When the aqueous cleavage of the Al-O bond of AlF2(H2O)-OAl(OH)2(H2O) (a cluster model of Al2O3) by HF2⁻ (3 further explicit waters, etchant at 1 mol/L, a path on which the metal first binds the new group) is calculated with ωB97M-V/SMD//B3LYP-D4 (remark: this method missed its lab check; includes the metal's uptake of water; the metal may hold too few waters; forms with a further bridge, which can be much lower, were left out), the product complex (PC) electronic energy relative to infinitely separated reactants is -136.4 kJ/mol.
We ran ωB97M-V/SMD//B3LYP-D4 on the aqueous cleavage of the Si-Si bond of SiH(OSiH3)(SiH3)-SiH3 (a cluster model of silicon's native oxide) by water (3 further explicit waters, in pure water, associative path) (remark: this method missed its lab check) and found that its product complex (PC) electronic energy relative to infinitely separated reactants is -122.4 kJ/mol.